{"formula": "ringwoodite (Mg2SiO4)", "case": "substitutional Li on the Mg site", "xc": "r2SCAN with HSE06 band edges", "remark": "further charges may be stable", "number of unpaired spins in charge state 0": 1, "number of unpaired spins in charge state -1": 0.00}
{"formula": "cotunnite-type CaH2", "sg": "No. 62", "case": "substitutional Sr on the Ca site", "xc": "DD-RSH-CAM", "(+2/0) CTL above the VBM [eV]": 1.51, "(+2/0) CTL below the CBM [eV]": 3.52}
{"formula": "RbBF4", "sg": "Pnma", "case": "(100) surface, ending in F (out of 3 F) over B, 2 F (out of 3 F) and F", "xc": "r²SCAN", "F surface-atom displacement along the outward normal, referenced to the slab center [Å]": -0.71}
{"formula": "BaAgScSe3", "sg": "P21/m", "case": "K on Ba's site, in the growth that favours it most", "xc": "r2SCAN+rVV10 with HSE06 band edges", "defect formation energy at mid-gap [eV]": -0.25}
{"formula": "C16H8F4N2S2", "sg": "No. 14", "case": "substitutional Cl on the F site, Wyckoff 4e, x = 0.17, y = 0.05, z = 0.11, equilibrated with the competing phases the compound would decompose into", "xc": "r2SCAN+rVV10 with HSE06 band edges", "defect formation energy at mid-gap [eV]": 0.26}
{"formula": "hexagonal BN", "case": "H interstitial complexed with N on the B site", "xc": "HSE", "remark": "the host may rearrange around N_B–H_i(-1)", "association energy ((N(B)–H(i))^-1 formed from N(B)^0 + H(i)^-1, energy released on pairing) [eV]": 1.14}
{"formula": "LaSc0.5Pd0.5O3", "sg": "No. 62", "case": "randomly substituted solid solution", "xc": "r²SCAN", "mixing enthalpy ΔH_mix [meV/atom]": 5.7, "alloy interaction parameter [eV per shared site]": 0.114, "net spin moment ms [μB/atom]": 0.05, "density [g/cm^3]": 6.62, "excess volume relative to Vegard's law [%]": 0.1}
{"formula": "CaHAsO4·H2O", "sg": "Pbcn", "case": "interstitial H, in the growth that favours it most", "xc": "r2SCAN+rVV10 with HSE06 band edges", "defect formation energy ΔHD,q (q = +1, EF = EV) [eV]": -2.79, "defect formation energy ΔHD,q (q = -1, EF = EV) [eV]": 5.68}
{"formula": "C16H12MnN2O4", "sg": "No. 2", "case": "(010) facet, half a plane of H termination above half a plane of H and C", "xc": "r2SCAN+rVV10", "on-site magnetic moment μ of the outermost Mn atoms [Bohr magnetons]": 4.13}
{"formula": "Fe3C-type Pt3Si", "case": "(100) facet, 2 Pt termination above Si, 2 Pt and Si", "xc": "r²SCAN", "Pt surface-atom displacement along the outward normal, referenced to the slab center [Å]": -0.24}
{"formula": "BaNb2O6", "sg": "No. 55", "case": "vacant O site, at (x, y, z) = (0.09, 0.35, 0), Wyckoff 4g", "xc": "DD-RSH-CAM", "remark": "further charges may be stable", "(+2/+1) CTL above the VBM [eV]": 4.33, "(+2/+1) CTL below the CBM [eV]": 0.80}
{"formula": "MgAl2S4", "sg": "No. 62", "case": "(100) facet, Mg termination above 2 S", "xc": "r²SCAN", "Mg surface-atom displacement along the outward normal, referenced to the slab center [Å]": -1.38}
{"formula": "Sr2GeO4", "sg": "No. 70", "case": "substitutional F on the O site", "xc": "r2SCAN with HSE06 band edges", "(+1/-1) CTL above the VBM [eV]": 3.74, "(+1/-1) CTL below the CBM [eV]": 1.49}
{"formula": "In4As3P", "sg": "No. 25", "case": "(001) facet, half a plane of In termination above 2 As, from the bulk band edges", "xc": "HSE", "VBM depth below vacuum [eV]": 4.86}
{"formula": "MgCdZn2O4", "sg": "No. 121", "case": "(110) facet, O termination above 2 Zn, from the bulk band edges", "xc": "HSE", "VBM depth below vacuum [eV]": 7.21}
{"formula": "Dy2ZnS4", "sg": "No. 62", "case": "substitutional Zr on the Dy site, 4a position (0, 0, 0), optimal growth conditions for forming this defect", "xc": "r2SCAN with HSE06 band edges", "defect formation energy at mid-gap [eV]": -0.11}
{"formula": "Zr3SiO8", "sg": "No. 121", "case": "substitutional F on the O site, Wyckoff position 8i (0.19, 0.19, 0.16)", "xc": "r2SCAN with HSE06 band edges", "remark": "further charges may be stable", "(+1/0) CTL above the VBM [eV]": 4.80, "(+1/0) CTL below the CBM [eV]": 0.85}
{"formula": "cotunnite-type EuCl2", "case": "(100) facet, Cl termination above Cl and 2 Eu", "xc": "r2SCAN+rVV10", "Cl surface-atom displacement along the outward normal, referenced to the slab center [Å]": -0.27}
{"formula": "Hf2TiS6", "sg": "No. 12", "case": "substitutional Al on the Ti site, at the defect's most favorable μ limit", "xc": "r2SCAN+rVV10 with HSE06 band edges", "defect formation energy at mid-gap [eV]": 0.60}
{"formula": "Ba2ZnN2", "sg": "No. 139", "case": "vacant Zn site", "xc": "r2SCAN with HSE06 band edges", "(+3/+2) CTL above the VBM [eV]": 0.38, "(+3/+2) CTL below the CBM [eV]": 0.90}
{"formula": "TiPd3Al", "sg": "No. 63", "case": "(001) facet, TiPd3Al termination above TiPd3Al", "xc": "r²SCAN", "Al surface-atom displacement along the outward normal, referenced to the slab center [Å]": -0.07, "Ti surface-atom displacement along the outward normal, referenced to the slab center [Å]": -0.04}
{"formula": "NaBeAs", "sg": "No. 194", "case": "(0001) facet, half a plane of Na termination above BeAs", "xc": "r²SCAN", "Na surface-atom displacement along the outward normal, referenced to the slab center [Å]": -0.39}
{"formula": "YMg2Co", "sg": "No. 2", "case": "(100) facet, Mg termination above Y", "xc": "r²SCAN", "WF [eV]": 3.31}
{"formula": "BaSr4O5", "sg": "No. 12", "case": "(101) facet, BaSr4O5 termination above BaSr4O5, from the bulk band edges", "xc": "r²SCAN", "VBM depth below vacuum [eV]": 3.88}
{"formula": "Cs2MnSnTe4", "sg": "No. 70", "case": "(001) facet, Cs termination above 2 Te", "xc": "r2SCAN+rVV10", "surface energy [J/m2]": 0.18}
{"formula": "CaCu2O4", "sg": "No. 88", "case": "neutral vacant Ca site, calcium chemical potential at its upper limit", "xc": "r²SCAN", "formation energy E_f [eV]": 10.80}
{"formula": "Na14Mg2Te9", "sg": "No. 147", "case": "Mg self-interstitial", "xc": "r2SCAN+rVV10 with HSE06 band edges", "remark": "further charges may be stable", "(+2/+1) CTL above the VBM [eV]": 2.20, "(+2/+1) CTL below the CBM [eV]": 0.83, "(+1/0) CTL above the VBM [eV]": 2.33, "(+1/0) CTL below the CBM [eV]": 0.70}
{"formula": "beta-Si3N4", "case": "Si on the N site complexed with substitutional P on the Si site", "xc": "HSE", "remark": "P_Si–Si_N(-2) can rearrange into a lower defect; some electrons of P_Si–Si_N(-3) may be the host's own; P_Si–Si_N can rearrange into a lower defect", "(-2/-3) CTL above the VBM [eV]": 5.35, "(-2/-3) CTL below the CBM [eV]": 0.43}
{"formula": "YSc3O6", "sg": "No. 206", "case": "Sc–Y exchange defect, charge: 0", "xc": "r²SCAN", "energy required to interchange two atoms on nearby lattice sites [eV]": -0.14}
{"formula": "LaAg3P2S8", "sg": "No. 15", "case": "vacant La site", "xc": "r2SCAN with HSE06 band edges", "number of unpaired spins in charge state -1": 0.00, "number of unpaired spins in charge state -2": 1, "number of unpaired spins in charge state -3": 0.00}
{"formula": "Sn3O4", "sg": "No. 14", "case": "(100) facet, Sn termination above O, O, Sn and O", "xc": "r2SCAN+rVV10", "surface energy [J/m2]": 0.21}
{"formula": "C10H8Br4CdN2", "sg": "No. 14", "case": "(11-2) facet, Br (out of HBr2) termination above Cd, HBr2 and N, from the bulk band edges", "xc": "r2SCAN+rVV10", "E_vac − E_CBM [eV]": 3.38}